First-principles data

Hf2ZrNbO8 (Pmm2), -1% biaxial strain in the (001) plane by DFT (PBEsol) (remark: doubtful: the average over energy may be far from the value at the Fermi level itself, and can even change the other way) → D(E) averaged from about 0.4 eV below to about 0.4 eV above E_F 0.261 states/eV per atom
SbB7P8 (#25) by r2SCAN+rVV10 → D(E) averaged from about 0.4 eV below to about 0.4 eV above E_F 0.225 states/eV per atom
ordered Mo0.5W0.5N (#187), P-6m2 ordering, 25% unlike pairs by r2SCAN meta-GGA → D(E) averaged from about 0.4 eV below to about 0.4 eV above E_F 0.558 states/eV per atom, relative energy vs. the P-6m2 ordering with 8% heteroatomic pairs -15.00 meV per atom
Ta5MoN6 (P-6m2), +2.4% biaxial strain in the (0001) plane, other dimensions held by WC → D(E) averaged from about 0.4 eV below to about 0.4 eV above E_F 0.176 states/eV per atom